DFT results

When tetragonal In6ZnY in #123 is calculated with r²SCAN, the Y 4d partial density of states at the Fermi level per eV per Y atom is 0.97, the Zn 3d partial density of states at the Fermi level per eV per Zn atom is 0.009, the In 5s partial density of states at the Fermi level per eV per In atom is 0.085 and the In 5p partial density of states at the Fermi level per eV per In atom is 0.32. When monoclinic Ir2RuLa6 in #14 is calculated with r²SCAN, the La 5d partial density of states at the Fermi level per eV per La atom is 0.88, the La 4f partial density of states at the Fermi level per eV per La atom is 0.076, the Ru 4d partial density of states at the Fermi level per eV per Ru atom is 0.24 and the Ir 5d partial density of states at the Fermi level per eV per Ir atom is 0.18. When cubic Cr4ZnCuSe8 in #216 is calculated with r²SCAN, the Cu 3d partial density of states at the Fermi level per eV per Cu atom is 0.54, the Zn 3d partial density of states at the Fermi level per eV per Zn atom is 0.017, the Cr 3d partial density of states at the Fermi level per eV per Cr atom is 0.23 and the Se 4p partial density of states at the Fermi level per eV per Se atom is 0.42. When tetragonal Ga2InMg in #123 is calculated with r²SCAN, the In 5s partial density of states at the Fermi level per eV per In atom is 0.11, the In 5p partial density of states at the Fermi level per eV per In atom is 0.26, the Ga 4s partial density of states at the Fermi level per eV per Ga atom is 0.12 and the Ga 4p partial density of states at the Fermi level per eV per Ga atom is 0.31. We ran r²SCAN on orthorhombic Sn2RuLa in #63 and found that its La 5d partial density of states at the Fermi level per eV per La atom is 0.59, its La 4f partial density of states at the Fermi level per eV per La atom is 0.068, its Ru 4d partial density of states at the Fermi level per eV per Ru atom is 0.69, its Sn 5s partial density of states at the Fermi level per eV per Sn atom is 0.031 and its Sn 5p partial density of states at the Fermi level per eV per Sn atom is 0.26. We ran r2SCAN+rVV10 on monoclinic Bi4In2CaBa2 in #12 and found that its Ba 5d partial density of states at the Fermi level per eV per Ba atom is 0.13, its Ca 3d partial density of states at the Fermi level per eV per Ca atom is 0.11, its In 5s partial density of states at the Fermi level per eV per In atom is 0.14, its In 5p partial density of states at the Fermi level per eV per In atom is 0.10, its Bi 6s partial density of states at the Fermi level per eV per Bi atom is 0.017 and its Bi 6p partial density of states at the Fermi level per eV per Bi atom is 0.21. When hexagonal In2RhY6 in #189 is calculated with r²SCAN, the Y 4d partial density of states at the Fermi level per eV per Y atom is 0.85, the Rh 4d partial density of states at the Fermi level per eV per Rh atom is 0.30, the In 5s partial density of states at the Fermi level per eV per In atom is 0.032 and the In 5p partial density of states at the Fermi level per eV per In atom is 0.55. We ran r2SCAN+rVV10 on orthorhombic Ag2BaSbTe4 in #23 and found that its Ag 4d partial density of states at the Fermi level per eV per Ag atom is 0.092, its Ba 5d partial density of states at the Fermi level per eV per Ba atom is 0.12, its Sb 5s partial density of states at the Fermi level per eV per Sb atom is 0.48, its Sb 5p partial density of states at the Fermi level per eV per Sb atom is 0.080, its Te 5s partial density of states at the Fermi level per eV per Te atom is 0.012 and its Te 5p partial density of states at the Fermi level per eV per Te atom is 0.72. When CaRh4Sb12 in Im-3 is calculated with r²SCAN, the Ca 3d partial density of states at the Fermi level per eV per Ca atom is 0.16, the Rh 4d partial density of states at the Fermi level per eV per Rh atom is 0.46, the Sb 5s partial density of states at the Fermi level per eV per Sb atom is 0.081 and the Sb 5p partial density of states at the Fermi level per eV per Sb atom is 0.20. We ran r²SCAN on tetragonal PtIrCeSi2 in #129 and found that its Ce 5d partial density of states at the Fermi level per eV per Ce atom is 0.42, its Ce 4f partial density of states at the Fermi level per eV per Ce atom is 0.94, its Ir 5d partial density of states at the Fermi level per eV per Ir atom is 0.17, its Pt 5d partial density of states at the Fermi level per eV per Pt atom is 0.12 and its Si 3p partial density of states at the Fermi level per eV per Si atom is 0.18. When tetragonal Al8Cu4Hf in #139 is calculated with r²SCAN, the Hf 5d partial density of states at the Fermi level per eV per Hf atom is 0.88, the Cu 3d partial density of states at the Fermi level per eV per Cu atom is 0.061 and the Al 3p partial density of states at the Fermi level per eV per Al atom is 0.17. When tetragonal Ga7CuCa2 in #115 is calculated with r²SCAN, the Ca 3d partial density of states at the Fermi level per eV per Ca atom is 0.22, the Cu 3d partial density of states at the Fermi level per eV per Cu atom is 0.090, the Ga 4s partial density of states at the Fermi level per eV per Ga atom is 0.032 and the Ga 4p partial density of states at the Fermi level per eV per Ga atom is 0.18. When monoclinic Pd8B2Sb in #12 is calculated with r²SCAN, the Pd 4d partial density of states at the Fermi level per eV per Pd atom is 0.26, the B 2p partial density of states at the Fermi level per eV per B atom is 0.31, the Sb 5s partial density of states at the Fermi level per eV per Sb atom is 0.079 and the Sb 5p partial density of states at the Fermi level per eV per Sb atom is 0.44. When tetragonal GaZnTiHf in #119 is calculated with r²SCAN, the Hf 5d partial density of states at the Fermi level per eV per Hf atom is 0.91, the Ti 3d partial density of states at the Fermi level per eV per Ti atom is 1.02, the Zn 3d partial density of states at the Fermi level per eV per Zn atom is 0.016, the Ga 4s partial density of states at the Fermi level per eV per Ga atom is 0.008 and the Ga 4p partial density of states at the Fermi level per eV per Ga atom is 0.21. We ran r²SCAN on cubic Mn7Hf4Ge6 in #229 and found that its Hf 5d partial density of states at the Fermi level per eV per Hf atom is 0.61, its Mn 3d partial density of states at the Fermi level per eV per Mn atom is 0.65, its Ge 4s partial density of states at the Fermi level per eV per Ge atom is 0.021 and its Ge 4p partial density of states at the Fermi level per eV per Ge atom is 0.15. We ran r²SCAN on monoclinic Nb4Ti2C3S3 in #15 and found that its Ti 3d partial density of states at the Fermi level per eV per Ti atom is 0.55, its Nb 4d partial density of states at the Fermi level per eV per Nb atom is 0.48, its C 2p partial density of states at the Fermi level per eV per C atom is 0.061 and its S 3p partial density of states at the Fermi level per eV per S atom is 0.092. When tetragonal Al2AgTi in #123 is calculated with r²SCAN, the Ti 3d partial density of states at the Fermi level per eV per Ti atom is 1.22, the Ag 4d partial density of states at the Fermi level per eV per Ag atom is 0.081 and the Al 3p partial density of states at the Fermi level per eV per Al atom is 0.18. We ran r²SCAN on monoclinic IrLaC2 in #9 and found that its La 5d partial density of states at the Fermi level per eV per La atom is 0.18, its La 4f partial density of states at the Fermi level per eV per La atom is 0.034, its Ir 5d partial density of states at the Fermi level per eV per Ir atom is 0.19 and its C 2p partial density of states at the Fermi level per eV per C atom is 0.063. We ran r²SCAN on orthorhombic Rh6NiMo5 in #71 and found that its Mo 4d partial density of states at the Fermi level per eV per Mo atom is 0.71, its Ni 3d partial density of states at the Fermi level per eV per Ni atom is 0.84 and its Rh 4d partial density of states at the Fermi level per eV per Rh atom is 0.44. We ran r2SCAN+rVV10 on monoclinic Sn3Se4 in #12 and found that its Sn 5s partial density of states at the Fermi level per eV per Sn atom is 0.25, its Sn 5p partial density of states at the Fermi level per eV per Sn atom is 0.079 and its Se 4p partial density of states at the Fermi level per eV per Se atom is 0.36. When monoclinic Au3AgBa4 in #6 is calculated with r²SCAN, the Ba 5d partial density of states at the Fermi level per eV per Ba atom is 0.85, the Ag 4d partial density of states at the Fermi level per eV per Ag atom is 0.021 and the Au 5d partial density of states at the Fermi level per eV per Au atom is 0.034. When orthorhombic In2Pt2La7 in #44 is calculated with r²SCAN, the La 5d partial density of states at the Fermi level per eV per La atom is 1.04, the La 4f partial density of states at the Fermi level per eV per La atom is 0.11, the Pt 5d partial density of states at the Fermi level per eV per Pt atom is 0.13, the In 5s partial density of states at the Fermi level per eV per In atom is 0.045 and the In 5p partial density of states at the Fermi level per eV per In atom is 0.67. We ran r²SCAN on monoclinic Ga9Cu11 in #10 and found that its Cu 3d partial density of states at the Fermi level per eV per Cu atom is 0.073, its Ga 4s partial density of states at the Fermi level per eV per Ga atom is 0.062 and its Ga 4p partial density of states at the Fermi level per eV per Ga atom is 0.25. When Rh4Cu3 in I4/mmm is calculated with r²SCAN, the Rh 4d partial density of states at the Fermi level per eV per Rh atom is 1.56 and the Cu 3d partial density of states at the Fermi level per eV per Cu atom is 0.27. When CaRh2PdB in P4/mmm is calculated with r²SCAN, the Ca 3d partial density of states at the Fermi level per eV per Ca atom is 0.11, the Rh 4d partial density of states at the Fermi level per eV per Rh atom is 1.15, the Pd 4d partial density of states at the Fermi level per eV per Pd atom is 0.54 and the B 2p partial density of states at the Fermi level per eV per B atom is 0.12. We ran r2SCAN+rVV10 on tetragonal BiAg2SrSb in #129 and found that its Sr 4d partial density of states at the Fermi level per eV per Sr atom is 0.14, its Ag 4d partial density of states at the Fermi level per eV per Ag atom is 0.059, its Bi 6s partial density of states at the Fermi level per eV per Bi atom is 0.046, its Bi 6p partial density of states at the Fermi level per eV per Bi atom is 0.45, its Sb 5s partial density of states at the Fermi level per eV per Sb atom is 0.010 and its Sb 5p partial density of states at the Fermi level per eV per Sb atom is 0.37. When tetragonal Mn2La2SrO7 in #139 is calculated with r2SCAN+U, the Sr 4d partial density of states at the Fermi level per eV per Sr atom is 0.002, the La 5d partial density of states at the Fermi level per eV per La atom is 0.006, the La 4f partial density of states at the Fermi level per eV per La atom is 0.004, the Mn 3d partial density of states at the Fermi level per eV per Mn atom is 0.24 and the O 2p partial density of states at the Fermi level per eV per O atom is 0.057. We ran r²SCAN on hexagonal Sn6Mn6Lu in #191 and found that its Lu 5d partial density of states at the Fermi level per eV per Lu atom is 0.52, its Lu 4f partial density of states at the Fermi level per eV per Lu atom is 0.001, its Mn 3d partial density of states at the Fermi level per eV per Mn atom is 0.66, its Sn 5s partial density of states at the Fermi level per eV per Sn atom is 0.024 and its Sn 5p partial density of states at the Fermi level per eV per Sn atom is 0.25. When monoclinic Cu3NiCa3 in #12 is calculated with r²SCAN, the Ca 3d partial density of states at the Fermi level per eV per Ca atom is 0.35, the Ni 3d partial density of states at the Fermi level per eV per Ni atom is 0.48 and the Cu 3d partial density of states at the Fermi level per eV per Cu atom is 0.071. When tetragonal NbTiLaGe2 in #119 is calculated with r²SCAN, the La 5d partial density of states at the Fermi level per eV per La atom is 0.36, the La 4f partial density of states at the Fermi level per eV per La atom is 0.060, the Ti 3d partial density of states at the Fermi level per eV per Ti atom is 0.95, the Nb 4d partial density of states at the Fermi level per eV per Nb atom is 1.10, the Ge 4s partial density of states at the Fermi level per eV per Ge atom is 0.009 and the Ge 4p partial density of states at the Fermi level per eV per Ge atom is 0.12. When rhombohedral NiCo3Ti2 in #166 is calculated with r²SCAN, the Ti 3d partial density of states at the Fermi level per eV per Ti atom is 1.00, the Co 3d partial density of states at the Fermi level per eV per Co atom is 0.67 and the Ni 3d partial density of states at the Fermi level per eV per Ni atom is 0.41. We ran r²SCAN on Y5Sn3 in P63/mcm and found that its Y 4d partial density of states at the Fermi level per eV per Y atom is 0.72, its Sn 5s partial density of states at the Fermi level per eV per Sn atom is 0.006 and its Sn 5p partial density of states at the Fermi level per eV per Sn atom is 0.071.